DFT results

an O vacancy with 2 N in place of 2 O beside it near the interface of amorphous SiO2 on amorphous InGaZnO4 (model 2), 0.5 Å into the amorphous InGaZnO4 from interface 1 / HSE (remark: one site in one model; shallow levels aren't counted) / preferred charge state for a Fermi level at the valence band top of amorphous InGaZnO<sub>4</sub>: 3 e / most stable charge state when E<sub>F</sub> lies at the CBM of a-InGaZnO<sub>4</sub>: 0.00 e
V_O–S complex near the a-Al<sub>2</sub>O<sub>3</sub>/a-InGaZnO<sub>4</sub> interface, 5.1 Å into the amorphous Al2O3 from interface 1 / TASK (remark: one site in one model; shallow levels aren't counted; includes a wider rearrangement of the stack) / preferred charge state for a Fermi level at the valence band top of amorphous InGaZnO<sub>4</sub>: 4 e / most stable charge state when E<sub>F</sub> lies at the CBM of a-InGaZnO<sub>4</sub>: 0.00 e